DFT results

crystal	case	functional	lowest ω_harm [cm^-1]
gaseous Os(tfac)2(CO)2	from the crystal with space group P-1, 2 formula units per primitive cell, hypothetical packing copied from the Ru analogue, an ordered model of a disordered crystal	rev-vdW-DF2	18